Simulation summary

Q: What does r2SCAN+D3(BJ)-ATM+SOC give for a 2D sheet of monoclinic Mo₄S₅Se₂Te in Pm, monoclinic (1L)?
A: The ΔEf is -0.82 eV atom⁻¹.